La₃ZrAs₄ (Cmmm, #65); r²SCAN+rVV10 (remark: metallic, and in good metals electrons carry most of the heat); ratio of bulk to shear moduli (K/G) 1.64; longitudinal speed of sound 4.90 km s⁻¹; transverse speed of sound 2.84 km s⁻¹; average speed of sound 3.16 km s⁻¹; θ_D 315 K; κ_ph,min 0.66 W/m-K
UMnB₄ (Pbam, #55); r2SCAN; D(E_F) 0.32 per eV per atom
CsIO₃ (R3m, #160); r²SCAN shifted to the HSE06 gap; absorption threshold for vertical transitions at α = 1 μm⁻¹ 4.31 eV; computed offset of the absorption onset above the band gap 0.01 eV; absorption threshold for vertical transitions at α = 10 μm⁻¹ 4.82 eV; direct-transition absorption coefficient α(589 nm) 0.00 per μm; η_max of an ideal 0.5 μm thick solar cell (direct transitions only) 0.0 %
Ba₆Sb₂AsSe (P2₁/c, #14); r²SCAN+rVV10; D(E_F) 0.33 per eV per atom